H on Sb's site in Al4Sb3As (P-43m) (an ordered alloy) was studied in DD-RSH-CAM, where its nearest-neighbour distance d_NN of H (neighbour: Al), charge -2 equals 1.75 Å and its off-center distance of the H dopant, charge state -2 equals 1.71 Å.
A hydrogen-for-phosphorus substitution (H_P) in tetragonal InAlP2 (P-4m2) was studied in hybrid DFT (HSE06), where its nearest-neighbour distance d_NN of H (neighbour: Al), charge -2 equals 1.58 Å and its off-center distance of the H dopant, charge state -2 equals 1.09 Å.